First-principles data

According to DFT (r2SCAN), the Ba-Co-Al compound BaCoAl4 in Pmma has a plasma frequency ω_p of 3.04 eV, a root mean square (RMS) electron velocity on the Fermi surface of 4.06 ×10⁵ m/s, a ρ·λ of 23.2 ×10⁻¹⁶ Ω m², a min. plasma freq. of 2.55 eV, a largest intraband plasma frequency of 3.54 eV and a ρλ product along the best axis of 18.3 ×10⁻¹⁶ Ω m². At the DFT (r2SCAN) level, Sc3PtIn2 in Cmmm shows a plasma frequency ω_p of 2.86 eV, a root mean square (RMS) electron velocity on the Fermi surface of 3.17 ×10⁵ m/s, a ρ·λ of 20.9 ×10⁻¹⁶ Ω m², a min. plasma freq. of 2.42 eV, a largest intraband plasma frequency of 3.24 eV and a ρλ product along the best axis of 18.3 ×10⁻¹⁶ Ω m². According to DFT (r2SCAN), the Hf-Ni-Rh-Al compound Hf3Ni2RhAl3 in P-62m has a plasma frequency ω_p of 3.63 eV, a root mean square (RMS) electron velocity on the Fermi surface of 4.11 ×10⁵ m/s, a ρ·λ of 15.6 ×10⁻¹⁶ Ω m², a min. plasma freq. of 2.26 eV, a largest intraband plasma frequency of 5.42 eV and a ρλ product along the best axis of 6.97 ×10⁻¹⁶ Ω m². At the DFT (r2SCAN) level, Y2W2Ge2C in C2/m shows a plasma frequency ω_p of 3.00 eV, a root mean square (RMS) electron velocity on the Fermi surface of 5.05 ×10⁵ m/s, a ρ·λ of 29.4 ×10⁻¹⁶ Ω m², a min. plasma freq. of 2.77 eV, a largest intraband plasma frequency of 3.15 eV and a ρλ product along the best axis of 26.6 ×10⁻¹⁶ Ω m². According to DFT (r2SCAN), the Ti-Ir-Zn compound TiIrZn2 in Pmmn has a plasma frequency ω_p of 3.78 eV, a root mean square (RMS) electron velocity on the Fermi surface of 4.38 ×10⁵ m/s, a ρ·λ of 16.0 ×10⁻¹⁶ Ω m², a min. plasma freq. of 2.99 eV, a largest intraband plasma frequency of 4.20 eV and a ρλ product along the best axis of 13.9 ×10⁻¹⁶ Ω m². According to r²SCAN+rVV10, La4P3Te in P63/mmc has a plasma frequency ω_p of 2.46 eV, a root mean square (RMS) electron velocity on the Fermi surface of 5.26 ×10⁵ m/s, a ρ·λ of 44.5 ×10⁻¹⁶ Ω m², a min. plasma freq. of 0.80 eV, a largest intraband plasma frequency of 2.96 eV and a ρλ product along the best axis of 31.5 ×10⁻¹⁶ Ω m². According to DFT (r2SCAN), the Y-Pd-Cu-Sn compound YPdCuSn2 in I-4m2 has a plasma frequency ω_p of 5.46 eV, a root mean square (RMS) electron velocity on the Fermi surface of 8.40 ×10⁵ m/s, a ρ·λ of 14.4 ×10⁻¹⁶ Ω m², a min. plasma freq. of 4.80 eV, a largest intraband plasma frequency of 6.57 eV and a ρλ product along the best axis of 9.91 ×10⁻¹⁶ Ω m². At the DFT (r2SCAN) level, the Sr-Pd-Ga compound SrPdGa in P63/mmc shows a plasma frequency ω_p of 5.42 eV, a root mean square (RMS) electron velocity on the Fermi surface of 6.87 ×10⁵ m/s, a ρ·λ of 12.3 ×10⁻¹⁶ Ω m², a min. plasma freq. of 3.97 eV, a largest intraband plasma frequency of 6.01 eV and a ρλ product along the best axis of 10.3 ×10⁻¹⁶ Ω m². At the r²SCAN+rVV10 level, the Ba-Au-Bi compound BaAu2Bi2 in P4/nmm shows a plasma frequency ω_p of 4.11 eV, a root mean square (RMS) electron velocity on the Fermi surface of 6.78 ×10⁵ m/s, a ρ·λ of 21.7 ×10⁻¹⁶ Ω m², a min. plasma freq. of 2.27 eV, a largest intraband plasma frequency of 4.76 eV and a ρλ product along the best axis of 16.7 ×10⁻¹⁶ Ω m². At the DFT (r2SCAN) level, the Ni-Ir-Sn compound NiIrSn2 in Pnnm shows a plasma frequency ω_p of 5.40 eV, a root mean square (RMS) electron velocity on the Fermi surface of 6.97 ×10⁵ m/s, a ρ·λ of 12.3 ×10⁻¹⁶ Ω m², a min. plasma freq. of 4.10 eV, a largest intraband plasma frequency of 6.01 eV and a ρλ product along the best axis of 10.2 ×10⁻¹⁶ Ω m². According to DFT (r2SCAN), LaAgZn3 in P63/mmc has a plasma frequency ω_p of 3.99 eV, a root mean square (RMS) electron velocity on the Fermi surface of 4.66 ×10⁵ m/s, a ρ·λ of 15.4 ×10⁻¹⁶ Ω m², a min. plasma freq. of 3.62 eV, a largest intraband plasma frequency of 4.63 eV and a ρλ product along the best axis of 11.1 ×10⁻¹⁶ Ω m². According to DFT (r2SCAN), the Hf-Ag-In compound Hf3Ag2In2 in C2/m has a plasma frequency ω_p of 2.92 eV, a root mean square (RMS) electron velocity on the Fermi surface of 3.72 ×10⁵ m/s, a ρ·λ of 22.9 ×10⁻¹⁶ Ω m², a min. plasma freq. of 2.54 eV, a largest intraband plasma frequency of 3.14 eV and a ρλ product along the best axis of 20.1 ×10⁻¹⁶ Ω m². According to DFT (r2SCAN), the Sr-La-Mg-Ru compound SrLa2MgRu in P4/mmm has a plasma frequency ω_p of 2.61 eV, a root mean square (RMS) electron velocity on the Fermi surface of 3.78 ×10⁵ m/s, a ρ·λ of 29.6 ×10⁻¹⁶ Ω m², a min. plasma freq. of 2.61 eV, a largest intraband plasma frequency of 2.62 eV and a ρλ product along the best axis of 27.5 ×10⁻¹⁶ Ω m². At the DFT (r2SCAN) level, the Fe-Pd-Ag compound FePd8Ag2 in C2/m shows a plasma frequency ω_p of 4.31 eV, a root mean square (RMS) electron velocity on the Fermi surface of 4.11 ×10⁵ m/s, a ρ·λ of 15.3 ×10⁻¹⁶ Ω m², a min. plasma freq. of 3.97 eV, a largest intraband plasma frequency of 4.70 eV and a ρλ product along the best axis of 14.2 ×10⁻¹⁶ Ω m². According to DFT (r2SCAN), Y4Ir2Zn in R-3m has a plasma frequency ω_p of 4.09 eV, a root mean square (RMS) electron velocity on the Fermi surface of 4.66 ×10⁵ m/s, a ρ·λ of 14.2 ×10⁻¹⁶ Ω m², a min. plasma freq. of 4.01 eV, a largest intraband plasma frequency of 4.13 eV and a ρλ product along the best axis of 14.0 ×10⁻¹⁶ Ω m². At the DFT (r2SCAN) level, the Sc-Mg-In compound Sc2MgIn3 in Cmmm shows a plasma frequency ω_p of 3.80 eV, a root mean square (RMS) electron velocity on the Fermi surface of 4.43 ×10⁵ m/s, a ρ·λ of 17.5 ×10⁻¹⁶ Ω m², a min. plasma freq. of 2.72 eV, a largest intraband plasma frequency of 4.70 eV and a ρλ product along the best axis of 11.8 ×10⁻¹⁶ Ω m².